| Compound | Symmetry | Theory | Result |
|---|---|---|---|
| AcIn | Pm-3m | r²SCAN+rVV10 | D_calc 8.33 g/cm3; crystal binding energy relative to isolated atoms 3.80 eV per atom; electronic density of states at the Fermi level N(E_F) 0.564 per eV per atom |
| Ac8(AsO3)7(AsO4) | P1 | DFT-LDA | D_calc 7.44 g/cm3 |
| Hf2CuSb3 | P-4m2 | r²SCAN+rVV10 | computed band gap 0.00 eV |
| CaAl12Si4O27 | P-3 | r2SCAN meta-GGA | D_calc 3.87 g/cm3; formation energy with respect to competing phases 26 meV per atom; crystal binding energy relative to isolated atoms 6.42 eV per atom |